Simulation summary

With r2SCAN+D4, we obtain for TaNbSe2Cl2 in P3m1 a theoretical bandgap energy of 0.79 eV.
Calculations on Y2O2Se in No. 164 with r²SCAN yield a volume of 17.3 A^3/atom.